Computed values

HSE06 ΔSCF gives a Si atom (bonded to 1 H at 1.61 Å and 3 Si at 2.33 to 2.38 Å; bonded to the added H; 2.2 Å into the Si from the interface) at B on Si's site with added H (charge 0; 3.5 Å into the Si from the interface) in a stack of SiO2/Si(001) interface (remark: atoms' shifts narrowly missed their lab check; one small model of the interface; the frozen core made Si's shifts 12% too large in test molecules) a Si 2p BE shift (zero at the mean line inside defect-free Si) of 0.74 eV. PBEsol ΔSCF on HSE06 geometries predicts that a Si atom (bonded to 1 H at 1.48 Å, 2 O at 1.63 to 1.64 Å and 1 Si at 2.36 Å; bonded to the added H; 0.1 Å into the Si0.75Ge0.25 from the interface) at interstitial H (charge 0; spin moment 1 μB; 0.9 Å into the amorphous SiO2 from the interface) in a stack of SiO2 on Si0.75Ge0.25(001) biaxially strained to the Si lattice constant (remark: atoms' shifts narrowly missed their lab check; one small model of the interface; the alloy is an ordered stand-in; the mean of any spin-split line; the frozen core made Si's shifts 12% too large in test molecules) has a Si 2p core-level shift (CLS) from the mean binding energy inside the Si0.75Ge0.25 in the absence of the defect of 1.77 eV.